{"formula": "Mo(CH3C(CH2)(CH3)N)((CH3)3CN)(N(CH3)2)2 adsorbed on Si-terminated tetragonal MoSi2(112)", "xc": "rev-vdW-DF2", "longest C-N bond length within the adsorbate [Å]": 1.49}
{"formula": "W(110) with adsorbed W(CH3NCH2)(N(CH3)2)", "xc": "rev-vdW-DF2", "longest C-N bond length within the adsorbate [Å]": 1.48}